reaction CO* → C* + O* on Si-terminated C49-TiSi2(021) (axes a < c < b); rev-vdW-DF2; transition-state C–O bond length for the bond being broken 1.80 Å; magnitude of the imaginary frequency at the transition state in the rigid-slab approximation 396 cm⁻¹; total net Bader charge of the adsorbed species in the TS geometry -2.78 e; ΔE_ZPE‡ for the forward reaction -0.06 eV